Calculated properties

Crystal  Space group  Functional  Mean atomic volume [A^3/atom]
Co17P8  Fm-3m, cubic  r2SCAN  11.0